Simulation summary

GGA-PBEsol predicts that the band of the Si-N stretch of NH bonded to Hf and Si (mixed with the motion of the slab's own bonds; one mode per cell) at the reacting site after the step N-H* + HfCp(NMe2)3 → N-Hf(C5H5)(NMe2)2* + HNMe2 on β-Si3N4(0001) with 6.0 NH2 and 6.0 NH per nm² (1.5 nm² cell) (remark: such values missed their lab check in r2SCAN+rVV10; the product may have lower forms) has a harm. freq. of 868 cm-1.